First-principles data

Within PBEsol, Ga₃AlPt₄Ge₄ (space group #215) (+2% uniaxial strain along [001]) is found to have a lowest optical phonon frequency at Γ (imaginary shown as negative) of 80.36 cm⁻¹.
Y2ScMg (space group P4mm) was studied in PBEsol, where its lowest optical phonon frequency at Γ (imaginary shown as negative) equals 101.9 cm⁻¹.
Ca₄AsSe₂Cl (space group #139) was studied in PET-MAD-S 1.6 (machine-learned potential), where its lowest optical phonon frequency at Γ (imaginary shown as negative) equals 88.15 cm⁻¹, its direction-averaged lattice contribution to the thermal conductivity at 300 K equals 6.076 W/(m·K), its κph(300 K) perpendicular to the c axis equals 7.007 W/(m·K), its lattice contribution to the c-axis thermal conductivity at 300 K equals 4.214 W/(m·K) and its mean phonon thermal conductivity κph at 300 K, excluding phonon-isotope scattering equals 6.210 W/(m·K).
Within PET-OMat-S (machine-learned potential), wolframite-type TaInO₄ (-1% biaxial strain in the (001) plane) is found to have a lowest optical phonon frequency at Γ (imaginary shown as negative) of 103.4 cm⁻¹.
ZrRb₂Cl₄Br₂ (space group #87) was studied in LDA, where its lowest optical phonon frequency at Γ (imaginary shown as negative) equals 37.02 cm⁻¹.
CoYF₆ (space group #148) (on the lattice of InCoF6) was studied in MACE-MPA-0 (machine-learned potential), where its lowest optical phonon frequency at Γ (imaginary shown as negative) equals 98.57 cm⁻¹.
Within GFN1-xTB (tight binding), AlGa₃P₃Sb (space group #8) is found to have a lowest optical phonon frequency at Γ (imaginary shown as negative) of 40.10 cm⁻¹.
Within r²SCAN, beta-Cu₃Ti (-0.5% uniaxial strain along [100]) is found to have a lowest optical phonon frequency at Γ (imaginary shown as negative) of 116.8 cm⁻¹.
ordered Cd₀.₅Hg₀.₅S (space group #31) was studied in r²SCAN, where its lowest optical phonon frequency at Γ (imaginary shown as negative) equals 21.59 cm⁻¹.
Pb₂ZnMgBr₈ (space group #12) (-3% uniaxial strain along [010]) was studied in HSE06+D3(BJ), where its lowest optical phonon frequency at Γ (imaginary shown as negative) equals 28.60 cm⁻¹.
Within HSE06, GaIn₃Ca₂Te₈ (space group #6) is found to have a lowest optical phonon frequency at Γ (imaginary shown as negative) of 24.28 cm⁻¹.
Within PBEsol, Al₂GaAsSb₂ (space group #156) is found to have a lowest optical phonon frequency at Γ (imaginary shown as negative) of 30.94 cm⁻¹, a direction-averaged lattice contribution to the thermal conductivity at 300 K of 16.28 W/(m·K), a κph(300 K) perpendicular to the c axis of 18.99 W/(m·K) and a mean phonon thermal conductivity κph at 300 K, excluding phonon-isotope scattering of 16.50 W/(m·K).